Ir(111) surface with a 1/4 ML (2×2) oxygen overlayer in fcc hollow sites, surface Ir atom (bonded to O and 9 Ir, and to Cl of the adsorbate; 1.2 Å below the adsorbate-free surface's top heavy atom; one of 3 alike) beside reacted ClF3 (split into Cl (on Ir) and 3 × F (on Ir)), θ = 0.98 nm⁻² / RPBE ΔSCF on r2SCAN+rVV10 geometries (remark: its lab check passed, but had no case like this; other products may be lower) / Ir 4f7/2 core-electron binding energy (CEBE) from EF on a scale anchored to one measured line: 60.80 eV / ΔEB(Ir 4f7/2) relative to the substrate line: -0.01 eV